Computed values

Crystal  Symmetry  Method  G_VRH [GPa]  VRH Young's modulus [GPa]  Elastic stiffness coefficient c11 [GPa]  Elastic stiffness coefficient c12 [GPa]  Elastic stiffness coefficient c13 [GPa]  Elastic stiffness coefficient c33 [GPa]
CdZnS₂  P3m1  PET-OMat-S (machine-learned potential)  23.41  62.01  87.97  44.17  38.91  111.6